surface reaction HCOOH* → HCO* + OH* on the (10-15) facet of Ru precovered with 1.8 acac nm⁻², 1.69 nm² cell, acac: acetylacetonate by harmonic transition-state theory on rev-vdW-DF2 (remark: this method missed its lab check on clean surfaces' barriers) → lg(k_fwd/s⁻¹) at 200 °C 9.3, lg(k_fwd/s⁻¹) at 300 °C 10.0, lg(k_fwd/s⁻¹) at 400 °C 10.6, log₁₀(k_−1/s⁻¹), reverse step, per site with θ = 1 for each reacting adsorbate, T = 300 °C 0.6
diamond cubic silicon (Fd-3m), Bi_Si, charge 0, spin 1/2, about Td symmetry, nucleus: Si with 4 Si at 2.35 to 2.36 Å, 5.78 Å from the atom with the most spin, mean of 12 alike by r²SCAN on HSE06 geometries (remark: the cell is far too small for this state; the isotropic part lacks core polarization) → ²⁹Si Fermi contact term -18.7 MHz, b(²⁹Si) (A∥ = a + 2b) -0.14 MHz
reaction AlH₃I* → AlH₂I* + H* on Al-terminated D023-ZrAl₃(110) by harmonic transition-state theory on rev-vdW-DF2 (remark: this method missed its lab check on barriers) → lg(k_fwd/s⁻¹) at 200 °C 12.2, lg(k_fwd/s⁻¹) at 300 °C 12.4, lg(k_fwd/s⁻¹) at 400 °C 12.5, log₁₀(k_−1/s⁻¹), reverse step, per site with θ = 1 for each reacting adsorbate, T = 300 °C 10.5
restructured form of amorphous Al₂O₃ with F, one impact of a neutral 15 eV Ar atom, incident along the normal, aimed at a point 0.1 Å from the highest Al atom, on a line that passes 0.84 Å from F 1.3 Å above the top and 0.10 Å from Al at the top, slab at 0 K, at the moment of the greatest force on the projectile by r2SCAN meta-GGA (remark: not checked against measurements; one trajectory, not a mean; a learned potential made the glass) → E_pot − E_pot(slab at rest, projectile at ∞) 4.20 eV
gaseous GeMeI, name: iodo(methyl)germanium by G0W0@ωB97X-D3(BJ)//ωB97X-D3(BJ) (remark: not checked against measurements) → vertical ionization energy from occupied level 6 (counted from the HOMO, degenerate levels as one) 21.0 eV, vertical ionization energy from occupied level 7 (counted from the HOMO, degenerate levels as one) 22.6 eV
4H-silicon carbide, F_C-Ti_Si, 4H polytype, charge 0, spin 1/2, on the hexagonal site of Si and the quasi-cubic site of C, about Cs symmetry, nucleus: Si with 3 C at 1.86 to 1.93 Å, 2.88 Å from the atom with the most spin, mean of 2 alike by PBEsol on HSE06 geometries → N↑ − N↓ in the atom's Voronoi cell 0.102 electrons
the gas-phase ligand exchange NiCl2 + SiH2I2 → NiClI + SiH2ClI by transition-state theory with Eckart tunneling on ωB97M-V//ωB97X-D3(BJ) (remark: not checked against measurements) → base-10 logarithm of the high-pressure-limit probability of reaction per collision at 100 °C -6.0, base-10 logarithm of the high-pressure-limit probability of reaction per collision at 200 °C -5.7, base-10 logarithm of the high-pressure-limit probability of reaction per collision at 300 °C -5.5, base-10 logarithm of the high-pressure-limit probability of reaction per collision at 400 °C -5.4
gas-phase abstraction TaH3Cp2 + Cl → TaH2Cp2 + HCl by ωB97X-D3(BJ) → S(products) − S(reactants) at 298 K and 1 bar 29.4 J/(mol K), reaction zero-point energy change ΔE_ZPE -8.0 kJ/mol
diamond-cubic Ge (Fd-3m), interstitial Cr, at the measured lattice, charge +1, spin 5/2, about Td symmetry, nucleus: Cr with 10 Ge at 2.57 to 2.86 Å, part of the defect and with the most spin by PBEsol on HSE06 geometries (remark: transition-metal guests' couplings missed their lab check; the orbital term is left out, and may be large) → A_iso(⁵³Cr) 15.3 MHz, ⁵³Cr dipolar hyperfine coupling A_dip (A∥ = A_iso + 2A_dip) 0.00 MHz
second saddle point on the aqueous acid-hydrolysis pathway of the Si-N bond in Si(NHSiH₃)₂F-NHSiH₃, a Si3N4 cluster model, with H₃O⁺, 3 further explicit waters, etchant at 1 mol/L, associative path; at this point: H transfer by B3LYP-D4/C-PCM → Si–N distance to the leaving group 2.023 Å
amorphous In-Ga oxide (In:Ga = 1:5), O atom (neighbours Ga at 1.87 Å (which has 4 O), Ga at 1.97 Å (4 O), In at 2.27 Å (5 O), In at 2.47 Å (6 O); 1.48 Å from the defect) at an O vacancy (charge +2; the missing O was bonded to 3 Ga; nearest metals Ga at 1.6 Å, Ga at 2.0 Å, Ga at 2.1 Å, In at 2.9 Å and Ga at 3.6 Å), 1 eV broadening, energy scale calibrated to ZnO's measured peak by LAK with a full core hole on r²SCAN geometries (remark: not checked against measurements; a learned potential made the glass) → O K-edge absorption cross section at the 1st of 3 peaks 1.65 Mb, O K-edge XAS peak cross-section (peak 2 of 3) 0.64 Mb, O K-edge XAS peak height (absolute cross section, 3rd of 3 peaks) 0.58 Mb
CH₃C adsorbed on Ir(100), 1.19 nm² cell by optB88-vdW//rev-vdW-DF2 (remark: at best metastable in rev-vdW-DF2; a forced packing, past saturation) → average formation energy per adsorbate with respect to CH₄ and H₂ gases, 11.8 adsorbates/nm² 1.99 eV
zircon (ZrSiO₄), Y_Zr-Hᵢ, charge -1, spin 1/2, about C1 symmetry, nucleus: Zr with 8 O at 2.16 to 2.35 Å and 1 H at 2.55 Å, with the most spin by r²SCAN on HSE06 geometries (remark: hardly checked against measurements for such a metal; this charge is never the stable one; the orbital term is left out, and may be large; the isotropic part lacks core polarization; in a test radical the isotropic part was over 25% off the all-electron value) → ⁹¹Zr dipolar hyperfine term T (A∥ = a_iso + 2T) 22.3 MHz
the reaction CH3CH(CH3)NCHCH3* → CH3CH(CH3)NCCH3* + H* on Al-terminated Ni2Al3(10-11) by r²SCAN+rVV10//rev-vdW-DF2 (remark: the same calculation in rev-vdW-DF2 missed its lab check) → E_TS − E_IS, with the adsorbed reactant as initial state 0.51 eV, apparent activation energy relative to the gas-phase reactant -1.85 eV
a free-standing (001) film of 8 cation layers cut from polar orthorhombic (Pca21) Hf0.5Zr0.5O2, polar axis c, Hf and Zr in alternate planes, with 1 × (F⁻ added on the positive face and O replaced by F on the negative face) per 26 Å² cell by PBEsol on r²SCAN+rVV10 geometries (remark: not checked against measurements; rough, as the bare film leaves this phase) → formation energy per surface charge pair from the bare film and HF, with H₂O as byproduct (negative values are favorable) -1.197 eV
pseudomorphic Si0.5Ge0.5 on Si(001), Si atom (bonded to 4 Si at 2.34 to 2.36 Å; 3.9 Å from the defect's centre; 3.4 Å into the Si from the interface) at a Si vacancy (charge 0; 3.4 Å into the Si from the interface) in a stack by r²SCAN ΔSCF on HSE06 geometries (remark: atoms' shifts narrowly missed their lab check; one small model of the interface; the frozen core made Si's shifts 12% too large in test molecules) → Si 2p core-level shift relative to the same atom in the defect-free structure -0.17 eV